DFT results

| Compound | Space group | System | Theory | Remark | Result |
|---|---|---|---|---|---|
| MgO with a hydroxylated (111) face carrying bridging OH at an areal density of 13.1 nm⁻² | - | O atom (bonded to Mo; accepting an H bond from O; one of 2 alike) of intact adsorbed MoO2Cl2, coverage = 1.09/nm2 | r2SCAN ΔSCF on r2SCAN+rVV10 geometries | not checked against measurements; a bond of the surface opens; less sure, as electrons probably drifted into a level that the hole pulls down | EB(O 1s) − EB(O 1s, O bonded to Mo in MoO2Cl2 gas) -4.10 eV; O 1s core-level shift minus its initial-state part, relative to O bonded to Mo in gas-phase MoO2Cl2 -1.30 eV |
| HfO2/SiO2/Si0.75Ge0.25(001) (channel strained to Si) | - | O atom (bonded to 1 H at 0.98 Å, 1 Si at 1.70 Å and 1 Hf at 2.19 Å; bonded to the added H; 2.3 Å into the amorphous SiO2 from the SiO2/HfO2 interface nearest the channel's lower face) at interstitial H (charge +1; 2.8 Å into the amorphous SiO2 from the SiO2/HfO2 interface nearest the channel's lower face) in a stack | PBEsol ΔSCF on HSE06 geometries | atoms' shifts narrowly missed their lab check; one small model of the interface; the alloy is an ordered stand-in | defect-induced shift in the O 1s binding energy of the same atom 2.85 eV; O 1s ΔBE, initial-state part (with defect minus without, same atom) 2.23 eV; core-hole screening contribution to the O 1s shift with respect to the same atom in the absence of the defect 0.62 eV |
| a-InZnO (In:Zn = 1:2) | - | O atom (neighbours Zn at 1.99 Å (which has 4 O), Zn at 2.01 Å (4 O), Zn at 2.05 Å (4 O), In at 2.17 Å (5 O); 2.59 Å from the defect) at an O vacancy (charge +2; the missing O was bonded to 1 In and 3 Zn; nearest metals Zn at 1.9 Å, Zn at 2.3 Å, In at 2.3 Å, Zn at 2.6 Å and Zn at 2.9 Å) | LAK ΔSCF on r2SCAN geometries | not checked against measurements; a learned potential made the glass; without the cell's charged background, about 0.2 eV higher per unit of positive charge | O 1s binding energy relative to the average for oxygen in the defect-free film 0.62 eV |
| ZrSiO4 | I41/amd | Al on Si's site next to interstitial H, charge 0, atom: O with 1 H at 0.99 Å, 1 Al at 1.80 Å and 2 Zr at 2.23 to 2.42 Å, 1.0 Å from the defect | HSE06 ΔSCF on r2SCAN geometries | such values missed their lab check | O 1s core-level shift relative to the perfect crystal 1.77 eV |